According to r²SCAN, orthorhombic B₄UW (Pbam) has a number of 6d electrons per uranium atom in filled states of 2.7, an occupied U 6d band centre relative to EF of -4.38 eV, a number of 5f electrons per uranium atom in filled states of 2.8, an occupied U 5f band centre relative to EF of -1.14 eV, a number of 5d electrons per tungsten atom in filled states of 4.7 and an occupied W 5d band centre relative to EF of -3.58 eV. According to r²SCAN, tetragonal Cr₃NiPt₁₂ (P4/mmm) has a number of 3d electrons per chromium atom in filled states of 4.9, an occupied Cr 3d band centre relative to EF of -2.24 eV, a number of 3d electrons per nickel atom in filled states of 8.7, an occupied Ni 3d band centre relative to EF of -1.97 eV, a number of 5d electrons per platinum atom in filled states of 8.9 and an occupied Pt 5d band centre relative to EF of -3.67 eV. At the r2SCAN+rVV10 level, monoclinic Br₆K₂Rb₃Tl (C2/m) shows a number of 4p electrons per rubidium atom in filled states of 6.0, an occupied Rb 4p band center relative to the valence band maximum of -9.41 eV, a number of 3p electrons per potassium atom in filled states of 6.0, an occupied K 3p band center relative to the valence band maximum of -12.09 eV, a number of 6s electrons per thallium atom in filled states of 2.0 and an occupied Tl 6s band center relative to the valence band maximum of -3.18 eV. At the r²SCAN level, orthorhombic B₄MnMo₂W (Amm2) shows a number of 5d electrons per tungsten atom in filled states of 4.8, an occupied W 5d band centre relative to EF of -4.31 eV, a number of 4d electrons per molybdenum atom in filled states of 5.2, an occupied Mo 4d band centre relative to EF of -3.83 eV, a number of 3d electrons per manganese atom in filled states of 5.7 and an occupied Mn 3d band centre relative to EF of -2.93 eV.